Calculated properties

crystal	symmetry	system	theory	result
K₂PdF₄	P4/mmm	neutral K monovacancy, 28-atom cell, chemical potentials of the pure elements	SevenNet-l3i5 (machine-learned potential)	formation energy E_f 3.7 eV
Fe₄Co₆AlGa	C2/m	-	PBEsol	magnetic moment per atom 1.6 Bohr magnetons per atom